DFT results

formula  system  functional  remark  result
the gas-phase dissociative ionization e⁻ + PdF(hfac) → Pd(hfac)⁺ + F + 2 e⁻  hfac: hexafluoroacetylacetonato  ωB97M-V//ωB97X-D3(BJ)  not checked against measurements  thermochemical onset at 0 K 11.99 eV
sapphire (Al2O3)  Hg_Al center, spin-polarized, total moment 1 μB at charge state -2 and 0 μB at charge state -3  hybrid DFT (HSE06)  such values missed their lab check  emission linewidth at 0 K for hole capture by the -3 charge state 0.67 eV